SnGeO2 (P4mm, tetragonal), biaxial ε∥ = -3%, (001) plane
functional: rVV10
remark: without LO-TO splitting
maximum zone-center phonon frequency (no LO-TO splitting): 495 1/cm

LaPt2Au (P4/mmm, tetragonal)
functional: PBEsol
remark: without LO-TO splitting
maximum zone-center phonon frequency (no LO-TO splitting): 164 1/cm

InAl2As2Sb (P3m1, trigonal)
functional: PBEsol
remark: without LO-TO splitting
maximum zone-center phonon frequency (no LO-TO splitting): 357 1/cm

CaTlN (P4/nmm)
functional: PET-OMAD-S (machine-learned potential)
remark: without LO-TO splitting
maximum zone-center phonon frequency (no LO-TO splitting): 587 1/cm

Sn3Si2C3 (Fmm2, orthorhombic)
functional: HSE06
remark: without LO-TO splitting
maximum zone-center phonon frequency (no LO-TO splitting): 943 1/cm

Li2InGaO4 (I-4, tetragonal)
functional: r²SCAN
remark: without LO-TO splitting
maximum zone-center phonon frequency (no LO-TO splitting): 662 1/cm

CaAlGa3O7 (P1, triclinic), +2% strain along [010], no Poisson relaxation
functional: PBEsol
remark: without LO-TO splitting
maximum zone-center phonon frequency (no LO-TO splitting): 838 1/cm

BaCaOSe (P63mc)
functional: r²SCAN
remark: without LO-TO splitting
maximum zone-center phonon frequency (no LO-TO splitting): 546 1/cm

Ti2S (P63/mmc), on the lattice of Ti2Se
functional: PET-OMAD-S (machine-learned potential)
remark: without LO-TO splitting
maximum zone-center phonon frequency (no LO-TO splitting): 311 1/cm

C11b Ti2Pd, -0.75% axial strain in the [100] direction
functional: r²SCAN
remark: without LO-TO splitting
maximum zone-center phonon frequency (no LO-TO splitting): 320 1/cm

MgYCuGa (F-43m)
functional: PET-MAD-S 1.6 (machine-learned potential)
remark: without LO-TO splitting
maximum zone-center phonon frequency (no LO-TO splitting): 223 1/cm

TiSn3S5Se3 (R3m, rhombohedral)
functional: MACE-MPA-0 (machine-learned potential)
remark: without LO-TO splitting
maximum zone-center phonon frequency (no LO-TO splitting): 305 1/cm

ZrCo3B (Pm-3m), on the lattice of ZrRh3B
functional: HSE12s
remark: doubtful; without LO-TO splitting
maximum zone-center phonon frequency (no LO-TO splitting): 597 1/cm

LaHgSi (P63/mmc)
functional: PET-OMat-S (machine-learned potential)
remark: without LO-TO splitting
maximum zone-center phonon frequency (no LO-TO splitting): 287 1/cm

SnSi4 (Imma)
functional: PBEsol
remark: without LO-TO splitting
maximum zone-center phonon frequency (no LO-TO splitting): 481 1/cm

InWN3 (R3c, rhombohedral)
functional: PBEsol
remark: without LO-TO splitting
maximum zone-center phonon frequency (no LO-TO splitting): 927 1/cm

PtSe (R3m, rhombohedral), biaxial ε∥ = +2%, (0001) plane
functional: r²SCAN
remark: without LO-TO splitting
maximum zone-center phonon frequency (no LO-TO splitting): 220 1/cm

TaPd2Al (P4/mmm, tetragonal), +2% (001) biaxial strain, out-of-plane dimension fixed
functional: PBEsol
remark: without LO-TO splitting
maximum zone-center phonon frequency (no LO-TO splitting): 273 1/cm

MgLi2SiTe4 (I-42m), -1% uniaxial strain along [100]
functional: r²SCAN
remark: without LO-TO splitting
maximum zone-center phonon frequency (no LO-TO splitting): 383 1/cm

Li2BaCaAs2 (P-3m1, trigonal)
functional: r²SCAN
remark: without LO-TO splitting
maximum zone-center phonon frequency (no LO-TO splitting): 389 1/cm

Mo4STe7 (P3m1, trigonal), -3% strain along [0001], no Poisson relaxation
functional: r²SCAN+rVV10
remark: without LO-TO splitting
maximum zone-center phonon frequency (no LO-TO splitting): 377 1/cm

Ti3Pd5 (P4/mmm), -0.8% biaxial strain in the (110) plane
functional: PET-MAD-S 1.6 (machine-learned potential)
remark: without LO-TO splitting
maximum zone-center phonon frequency (no LO-TO splitting): 241 1/cm

NbVPt2 (P4/mmm)
functional: PBEsol
remark: without LO-TO splitting
maximum zone-center phonon frequency (no LO-TO splitting): 253 1/cm

In6AlAs6Sb (R3m, rhombohedral), at 2 gigapascals
functional: PET-MAD-S 1.6 (machine-learned potential)
remark: without LO-TO splitting
maximum zone-center phonon frequency (no LO-TO splitting): 377 1/cm

1T-tantalum diselenide (P-3m1, trigonal)
functional: BEEF-vdW
remark: without LO-TO splitting
maximum zone-center phonon frequency (no LO-TO splitting): 257 1/cm

MgPd2 (Fd-3m, cubic)
functional: MACE-MPA-0 (machine-learned potential)
remark: without LO-TO splitting
maximum zone-center phonon frequency (no LO-TO splitting): 290 1/cm

CoZnSn2O6 (R3)
functional: HSE06
remark: without LO-TO splitting
maximum zone-center phonon frequency (no LO-TO splitting): 644 1/cm

BaAs3 (C2/m, monoclinic), biaxial ε∥ = +1.6%, (001) plane
functional: PBEsol
remark: without LO-TO splitting
maximum zone-center phonon frequency (no LO-TO splitting): 238 1/cm

AuIn3As2Te2 (P-4m2, tetragonal), at 4 gigapascals
functional: PET-OMat-S (machine-learned potential)
remark: without LO-TO splitting
maximum zone-center phonon frequency (no LO-TO splitting): 222 1/cm

AlW2Mo5 (I4/mmm)
functional: HSE06
remark: without LO-TO splitting
maximum zone-center phonon frequency (no LO-TO splitting): 328 1/cm

Na2InGaSe4 (I-4, tetragonal)
functional: HSE06
remark: without LO-TO splitting
maximum zone-center phonon frequency (no LO-TO splitting): 248 1/cm

Zn2ScSn (P4/mmm)
functional: PET-OMat-S (machine-learned potential)
remark: without LO-TO splitting
maximum zone-center phonon frequency (no LO-TO splitting): 246 1/cm